Q: What does HSE06-D3(BJ)//r2SCAN+rVV10 give for the reaction C4H9O2* + H* → C4H10O2 at a full inhibitor layer of butanal (bound by butanal + H* → C4H9O*; 3.0 per nm²) on hydroxylated monoclinic ZrO2 (-111) surface with a bridging OH density of 4.5 nm⁻² (supercell area of 1.33 nm²) (remark: r2SCAN+rVV10 missed its lab check on layers' densities and losses; the reference surface relaxed to a lower form)?
A: The activation barrier is 1.06 eV, the reaction energy (to the adsorbed products) is 0.75 eV, the reaction energy (to the separated products) is 2.53 eV and the desorption energy of the gaseous product is 1.78 eV.

Task: estimate the r2SCAN+rVV10 result for the reaction O-H* + RuO4 → O* and (RuO4·H)* on amorphous MoO3 with 4.1 OH per nm² (a model of molybdenum's native oxide) (1.46 nm² cell) (remark: this method missed its lab check on barriers; a lower path may exist; one patch of a glass that a learned potential made).
Answer: activation barrier (from the adsorbed state) 1.12 eV and transition-state energy (relative to the separated reactants) 0.53 eV